Q: What does r²SCAN give for the point defect C<sub>Al</sub> in AlN (charge 0, Cs symmetry, local vibrational mode: the highest of 3)?
A: The harmonic vibrational frequency shift on substituting ¹³C for the defect's ¹²C is -24.6 cm⁻¹.

Task: estimate the r²SCAN result for a nearest-neighbor Si<sub>Ga</sub>–Si<sub>Ga</sub> pair in GaP (charge 0, Cs symmetry, local vibrational mode: the 6th highest of 6, in a phonon gap) (remark: its lab check passed, but had no case like this; the structure may be metastable in r2SCAN).
Answer: vibrational isotope shift Δν in the harmonic approximation with both Si atoms of the complex changed from ²⁸Si to ³⁰Si -1.4 cm⁻¹